First-principles data

Calculations on a neutral Ti vacancy (site 2 of 2) in Ti4TaNb3C8 (space group C2/m) (48-atom cell, from the pure elements) with PBEsol yield an E$_{form}$ of 6.9 eV.
Calculations on a neutral Ti-on-Mg antisite (site 1 of 2) in Mg4Ta3TiN8 (space group R-3m) (32-atom cell, from the pure elements) with r²SCAN yield an E$_{form}$ of -1.0 eV.
Calculations on a neutral vacant Sn site ($\mathrm{Va_{Sn}}$) (site 1 of 2) in PbSn$_{4}$Te$_{5}$ (space group C2/m) (30-atom cell, from the pure elements) with OFR2 (remark: doubtful: it includes the strain energy of another functional's geometry) yield an E$_{form}$ of 0.9 eV.
With PET-OMAD-S (machine-learned potential), we obtain for a neutral N vacancy (next to 3 Mo and 1 W) in Ta2W3MoN6 (space group P3m1) (48-atom cell, from the pure elements) an E$_{form}$ of 1.2 eV.
Calculations on neutral Mg on the Rh site ($\mathrm{Mg_{Rh}}$) in Mg$_{2}$RhAu (space group P4/mmm) (32-atom cell, from the pure elements) with r2SCAN+SOC (remark: doubtful: it includes the strain energy of another functional's geometry) yield an E$_{form}$ of 1.2 eV.
With r²SCAN, we obtain for a neutral Ba interstitial in BaCaAu2As2 (space group P-3m1) (24-atom cell, from the pure elements) (remark: doubtful: a label or description may not fit the structure that was computed) an E$_{form}$ of 2.4 eV.
With PET-OMat-S (machine-learned potential), we obtain for a neutral vacant Zn site ($\mathrm{Va_{Zn}}$) (next to 2 Pt and 1 Zn) in Y$_{2}$PtZn$_{3}$ (space group Pmm2) (24-atom cell, from the pure elements) an E$_{form}$ of 1.1 eV.
With r²SCAN, we obtain for a neutral S vacancy (site 3 of 5) in Pb10S9Se (space group C2/m) (40-atom cell, from the pure elements) an E$_{form}$ of 2.5 eV.